{"compound": "KZnP", "space_group": "R-3m", "method": "HSE06", "computed Eg (direct) [eV]": 1.26}
{"compound": "3R-LaCuO2", "method": "HSE06", "computed Eg (direct) [eV]": 3.97, "volumetric mass density [g cm⁻³]": 5.38, "formation energy ΔEcp relative to the most competing phases [meV atom⁻¹]": -38}
{"compound": "CaBe4CN2", "space_group": "R-3m", "method": "HSE06", "computed Eg (direct) [eV]": 3.28}
{"compound": "Sr3Fe2Si3O12", "space_group": "Ia-3d", "method": "r²SCAN", "computed Eg (direct) [eV]": 1.83}
{"compound": "Cs2CdCrCl6", "space_group": "I4/mmm", "method": "r2SCAN+U+rVV10", "computed Eg (direct) [eV]": 1.07}
{"compound": "K3Mg4Se4Br3", "space_group": "Cmc21", "method": "r2SCANh", "computed Eg (direct) [eV]": 3.93, "volumetric mass density [g cm⁻³]": 2.96, "formation energy ΔEcp relative to the most competing phases [meV atom⁻¹]": 39}
{"compound": "LiCu4FeO8", "space_group": "F-43m", "method": "r²SCAN", "computed Eg (direct) [eV]": 0.98}
{"compound": "RbAs", "space_group": "P3121", "method": "HSEsol", "computed Eg (direct) [eV]": 1.80, "volumetric mass density [g cm⁻³]": 3.75, "formation energy ΔEcp relative to the most competing phases [meV atom⁻¹]": 61}
{"compound": "Cs2Sn2Te3", "space_group": "I213", "method": "HSE06", "computed Eg (direct) [eV]": 1.26}
{"compound": "ordered Mg0.75Cd0.25S", "space_group": "Pmmm", "method": "HSE06", "computed Eg (direct) [eV]": 2.72}
{"compound": "YOI", "space_group": "P4/nmm", "method": "HSE06", "computed Eg (direct) [eV]": 4.73}
{"compound": "Hg3(AsO4)I", "space_group": "P21/m", "method": "HSE06+D3", "computed Eg (direct) [eV]": 2.86, "volumetric mass density [g cm⁻³]": 7.44, "formation energy ΔEcp relative to the most competing phases [meV atom⁻¹]": 61}
{"compound": "BiHg3Se4Cl", "space_group": "P63mc", "method": "HSE06", "computed Eg (direct) [eV]": 2.11}
{"compound": "BaFe2S3", "space_group": "Cmcm", "method": "HSE06", "computed Eg (direct) [eV]": 2.27}
{"compound": "ordered Ba0.5Sr0.5F2", "space_group": "Pmn21", "method": "r²SCAN", "computed Eg (direct) [eV]": 7.91}
{"compound": "KNO", "space_group": "P-1", "method": "r2SCANh", "computed Eg (direct) [eV]": 3.71, "volumetric mass density [g cm⁻³]": 2.43, "formation energy ΔEcp relative to the most competing phases [meV atom⁻¹]": 16}